- perovskite strontium ferrate(IV): r²SCAN, with independent particles imaginary part of the film's refractive index at 248 nm 0.43, thin-film refractive index (n) at λ = 248 nm 1.36
- triclinic Mn13Fe11O32 [P-1]: r²SCAN+U with the gap of HSE06, with independent particles imaginary part of the film's refractive index at 248 nm 0.92, thin-film refractive index (n) at λ = 248 nm 2.22
- Sb8Se3 [R-3m]: r²SCAN+D4, with independent particles imaginary part of the film's refractive index at 248 nm 2.42, thin-film refractive index (n) at λ = 248 nm 1.03
- triclinic Ca8Fe5Al3O20 [P1]: r²SCAN+U with the gap of HSE06, with independent particles imaginary part of the film's refractive index at 248 nm 0.56, thin-film refractive index (n) at λ = 248 nm 2.31